| compound | theory | DOS near EF (about ±0.4 eV) [states/eV per atom] |
|---|---|---|
| B2 cobalt monoaluminide | LDA (VWN) | 0.482 |